Computed values

monoclinic Li₃Ra₂TaN₄ (lithium radium tantalum nitride) (C2/c); DFT-r2SCAN; volume 16.2 A^3/atom
CaCuSbSe3 (P21/m); DFT-r2SCAN; volume 24.3 A^3/atom